Calculated properties

MgZnAg4Si2S8 (space group Amm2) was studied in BLYP (remark: doubtful: it includes the strain energy of another functional's geometry), where its mixing enthalpy with respect to I-42m MgAg2SiS4 and I-42m ZnAg2SiS4 equals 1.671 meV/atom.